Computed values

Compound & Space group & Case & Method & Remark & Result \\
\hline
rhombohedral CaFe₂Sb₂(PO₄)₆ & R3̄ & (0001) facet, terminated by Fe over 3 O & r2SCAN+U & - & position of filled surface states above the valence band edge 0.20 eV; lowest empty surface level below the bottom of the conduction band 0.82 eV; mean in-plane tensile surface stress -1.0 N/m \\
cubic Ag₄(SO₄)Te & P2₁3 & (100) facet, terminated by 2 O over Ag & r²SCAN & - & position of filled surface states above the valence band edge 0.18 eV; mean in-plane tensile surface stress 0.4 N/m \\
6-MnP₄ & - & (001) facet, terminated by P over P and Mn & r²SCAN & - & position of filled surface states above the valence band edge 0.20 eV; lowest empty surface level below the bottom of the conduction band 0.32 eV; mean in-plane tensile surface stress 1.0 N/m \\
trigonal SiC & P3m1 & (112̄0) facet, terminated by SiC over SiC & r²SCAN & - & position of filled surface states above the valence band edge 0.42 eV; lowest empty surface level below the bottom of the conduction band 0.63 eV; mean in-plane tensile surface stress -1.2 N/m \\
monoclinic TlNdP₂S₇ & P2₁/c & (010) facet, terminated by S over TlS & r2SCAN+rVV10 & 4f levels left out & position of filled surface states above the valence band edge 0.25 eV; mean in-plane tensile surface stress 0.0 N/m \\
monoclinic TiSi₂O₆ & C2/c & (111̄) facet, terminated by O over Si & r²SCAN & - & position of filled surface states above the valence band edge 0.42 eV; mean in-plane tensile surface stress -0.3 N/m \\
LaP2 & Cc & (010) surface, ending in La2P over 2 P & r²SCAN & - & position of filled surface states above the valence band edge 0.13 eV; mean in-plane tensile surface stress 0.2 N/m \\
MnSn(BO3)2 & R-3 & (01-12) surface, ending in half a plane of B2O2 over 2 O & r2SCAN+U & - & position of filled surface states above the valence band edge 0.12 eV; lowest empty surface level below the bottom of the conduction band 0.12 eV; mean in-plane tensile surface stress 1.0 N/m \\
α-quartz SiO2 & P3221 & (0001) surface, ending in O over Si & r²SCAN & - & position of filled surface states above the valence band edge 1.78 eV; lowest empty surface level below the bottom of the conduction band 0.23 eV; mean in-plane tensile surface stress 0.3 N/m \\
orthorhombic Ba₄B₂ON₄ & Cmce & (100) facet, terminated by Ba over BN₂ & r²SCAN & - & position of filled surface states above the valence band edge 0.12 eV; mean in-plane tensile surface stress 0.7 N/m \\
monoclinic Na₂BeGeO₄ & P2₁/c & (102) facet, terminated by NaO over Na & r²SCAN & - & position of filled surface states above the valence band edge 0.54 eV; mean in-plane tensile surface stress 0.7 N/m \\
trigonal Rb₂ZrF₆ & P3̄m1 & (011̄1) facet, terminated by 2 F over F & r²SCAN & - & position of filled surface states above the valence band edge 0.23 eV; mean in-plane tensile surface stress 0.3 N/m \\